Computed values

When the gas-phase insertion pathway from TaI5 + SiHCl to Ta(SiHClI)I4 is calculated with collision theory for hard spheres 5 Å across (remark: not checked against measurements; no saddle was found, and the real rate may be far lower; may be far slower at low pressure), the log10 of an upper limit on the rate constant (cm³ molecule⁻¹ s⁻¹) at 100 °C in the high-pressure limit is -9.5, the log10 of an upper limit on the rate constant (cm³ molecule⁻¹ s⁻¹) at 200 °C in the high-pressure limit is -9.5, the log10 of an upper limit on the rate constant (cm³ molecule⁻¹ s⁻¹) at 300 °C in the high-pressure limit is -9.5 and the log10 of an upper limit on the rate constant (cm³ molecule⁻¹ s⁻¹) at 400 °C in the high-pressure limit is -9.4.
When the gas-phase abstraction Ir(MeCp)(chd) + F → Ir(cyclo[C(CH2)CHCHCHCH])(chd) + HF (chd: 1,3-cyclohexadiene) is calculated with collision theory for hard spheres 5 Å across (remark: not checked against measurements; no saddle was found, and the real rate may be far lower), the log10 of an upper limit on the rate constant (cm³ molecule⁻¹ s⁻¹) at 100 °C in the high-pressure limit is -9.3, the log10 of an upper limit on the rate constant (cm³ molecule⁻¹ s⁻¹) at 200 °C in the high-pressure limit is -9.2, the log10 of an upper limit on the rate constant (cm³ molecule⁻¹ s⁻¹) at 300 °C in the high-pressure limit is -9.2 and the log10 of an upper limit on the rate constant (cm³ molecule⁻¹ s⁻¹) at 400 °C in the high-pressure limit is -9.2.
When HfH3I + BH3 → HfH4 + BH2I (gas-phase ligand exchange) is calculated with collision-limit rate theory on r2SCAN-D4//ωB97X-D3(BJ) (remark: not checked against measurements; no saddle was found, and the real rate may be far lower; the pair may be trapped as a complex), the log10 of an upper limit on the rate constant (cm³ molecule⁻¹ s⁻¹) at 100 °C in the high-pressure limit is -27.7, the log10 of an upper limit on the rate constant (cm³ molecule⁻¹ s⁻¹) at 200 °C in the high-pressure limit is -23.9, the log10 of an upper limit on the rate constant (cm³ molecule⁻¹ s⁻¹) at 300 °C in the high-pressure limit is -21.3 and the log10 of an upper limit on the rate constant (cm³ molecule⁻¹ s⁻¹) at 400 °C in the high-pressure limit is -19.6.
We ran collision-limit rate theory on PW6B95-D3(BJ)//ωB97X-D3(BJ) on MoH3Cl2 + AlH3 → MoH4Cl + AlH2Cl (gas-phase ligand exchange) (remark: not checked against measurements; no saddle was found, and the real rate may be far lower; the pair may lose H2 instead; one step's saddle wasn't found in DFT; the pair may be trapped as a complex) and found that its log10 of an upper limit on the rate constant (cm³ molecule⁻¹ s⁻¹) at 100 °C in the high-pressure limit is -9.4, its log10 of an upper limit on the rate constant (cm³ molecule⁻¹ s⁻¹) at 200 °C in the high-pressure limit is -9.3, its log10 of an upper limit on the rate constant (cm³ molecule⁻¹ s⁻¹) at 300 °C in the high-pressure limit is -9.3 and its log10 of an upper limit on the rate constant (cm³ molecule⁻¹ s⁻¹) at 400 °C in the high-pressure limit is -9.3.
We ran collision-limit rate theory on ωB97M-V//ωB97X-D3(BJ) on the gas-phase ligand exchange ScCp2Cl + SiH3N(CH3)2 → Sc(N(CH3)2)Cp2 + SiH3Cl (remark: not checked against measurements; no saddle was found, and the real rate may be far lower) and found that its log10 of an upper limit on the rate constant (cm³ molecule⁻¹ s⁻¹) at 100 °C in the high-pressure limit is -24.2, its log10 of an upper limit on the rate constant (cm³ molecule⁻¹ s⁻¹) at 200 °C in the high-pressure limit is -21.5, its log10 of an upper limit on the rate constant (cm³ molecule⁻¹ s⁻¹) at 300 °C in the high-pressure limit is -19.7 and its log10 of an upper limit on the rate constant (cm³ molecule⁻¹ s⁻¹) at 400 °C in the high-pressure limit is -18.4.
We ran collision-limit rate theory on PW6B95-D3(BJ)//ωB97X-D3(BJ) on the gas-phase ligand exchange Sc(N(CH3)2)3 + Zn(C2H5)2 → Sc(N(CH3)2)2(C2H5) + Zn(N(CH3)2)(C2H5) (remark: not checked against measurements; no saddle was found, and the real rate may be far lower) and found that its log10 of an upper limit on the rate constant (cm³ molecule⁻¹ s⁻¹) at 100 °C in the high-pressure limit is -19.0, its log10 of an upper limit on the rate constant (cm³ molecule⁻¹ s⁻¹) at 200 °C in the high-pressure limit is -16.8, its log10 of an upper limit on the rate constant (cm³ molecule⁻¹ s⁻¹) at 300 °C in the high-pressure limit is -15.3 and its log10 of an upper limit on the rate constant (cm³ molecule⁻¹ s⁻¹) at 400 °C in the high-pressure limit is -14.2.
We ran collision-limit rate theory on CCSD(T)//ωB97X-D3(BJ) on the gas-phase protolysis HfH2I2 + H2 → HfH3I + HI (remark: the same calculation in ωB97M-V missed its lab check on rates; no saddle was found, and the real rate may be far lower) and found that its log10 of an upper limit on the rate constant (cm³ molecule⁻¹ s⁻¹) at 100 °C in the high-pressure limit is -35.9, its log10 of an upper limit on the rate constant (cm³ molecule⁻¹ s⁻¹) at 200 °C in the high-pressure limit is -30.0, its log10 of an upper limit on the rate constant (cm³ molecule⁻¹ s⁻¹) at 300 °C in the high-pressure limit is -26.2 and its log10 of an upper limit on the rate constant (cm³ molecule⁻¹ s⁻¹) at 400 °C in the high-pressure limit is -23.5.
We ran collision theory for hard spheres 5 Å across on the gas-phase ligand exchange GaH2F + BH3 → GaH3 + BH2F (remark: not checked against measurements; no saddle was found, and the real rate may be far lower) and found that its log10 of an upper limit on the rate constant (cm³ molecule⁻¹ s⁻¹) at 100 °C in the high-pressure limit is -9.2, its log10 of an upper limit on the rate constant (cm³ molecule⁻¹ s⁻¹) at 200 °C in the high-pressure limit is -9.1, its log10 of an upper limit on the rate constant (cm³ molecule⁻¹ s⁻¹) at 300 °C in the high-pressure limit is -9.1 and its log10 of an upper limit on the rate constant (cm³ molecule⁻¹ s⁻¹) at 400 °C in the high-pressure limit is -9.1.
When the reaction of ScCl3 with CH3SH to form Sc(CH3S)Cl2 and HCl in the gas phase is calculated with collision-limit rate theory on PW6B95-D3(BJ)//ωB97X-D3(BJ) (remark: the same calculation in ωB97M-V missed its lab check on rates; no saddle was found, and the real rate may be far lower), the log10 of an upper limit on the rate constant (cm³ molecule⁻¹ s⁻¹) at 100 °C in the high-pressure limit is -19.7, the log10 of an upper limit on the rate constant (cm³ molecule⁻¹ s⁻¹) at 200 °C in the high-pressure limit is -17.6, the log10 of an upper limit on the rate constant (cm³ molecule⁻¹ s⁻¹) at 300 °C in the high-pressure limit is -16.2 and the log10 of an upper limit on the rate constant (cm³ molecule⁻¹ s⁻¹) at 400 °C in the high-pressure limit is -15.2.
When the gas-phase protolysis TaH3I2 + H2 → TaH4I + HI is calculated with collision-limit rate theory on ωB97M-V//ωB97X-D3(BJ) (remark: this method missed its lab check on rates; no saddle was found, and the real rate may be far lower), the log10 of an upper limit on the rate constant (cm³ molecule⁻¹ s⁻¹) at 100 °C in the high-pressure limit is -32.1, the log10 of an upper limit on the rate constant (cm³ molecule⁻¹ s⁻¹) at 200 °C in the high-pressure limit is -27.0, the log10 of an upper limit on the rate constant (cm³ molecule⁻¹ s⁻¹) at 300 °C in the high-pressure limit is -23.6 and the log10 of an upper limit on the rate constant (cm³ molecule⁻¹ s⁻¹) at 400 °C in the high-pressure limit is -21.3.
When the reaction of Ti(NH2)3Br with NH3 to form Ti(NH2)4 and HBr in the gas phase is calculated with collision-limit rate theory on PBE0-D3(BJ)//ωB97X-D3(BJ) (remark: the same calculation in ωB97M-V missed its lab check on rates; no saddle was found, and the real rate may be far lower), the log10 of an upper limit on the rate constant (cm³ molecule⁻¹ s⁻¹) at 100 °C in the high-pressure limit is -24.2, the log10 of an upper limit on the rate constant (cm³ molecule⁻¹ s⁻¹) at 200 °C in the high-pressure limit is -20.9, the log10 of an upper limit on the rate constant (cm³ molecule⁻¹ s⁻¹) at 300 °C in the high-pressure limit is -18.8 and the log10 of an upper limit on the rate constant (cm³ molecule⁻¹ s⁻¹) at 400 °C in the high-pressure limit is -17.2.
When the gas-phase ligand exchange TaHF4 + AlH3 → TaH2F3 + AlH2F is calculated with collision-limit rate theory on CCSD(T)//ωB97X-D3(BJ) (remark: not checked against measurements; no saddle was found, and the real rate may be far lower; the pair may be trapped as a complex), the log10 of an upper limit on the rate constant (cm³ molecule⁻¹ s⁻¹) at 100 °C in the high-pressure limit is -9.4, the log10 of an upper limit on the rate constant (cm³ molecule⁻¹ s⁻¹) at 200 °C in the high-pressure limit is -9.4, the log10 of an upper limit on the rate constant (cm³ molecule⁻¹ s⁻¹) at 300 °C in the high-pressure limit is -9.3 and the log10 of an upper limit on the rate constant (cm³ molecule⁻¹ s⁻¹) at 400 °C in the high-pressure limit is -9.3.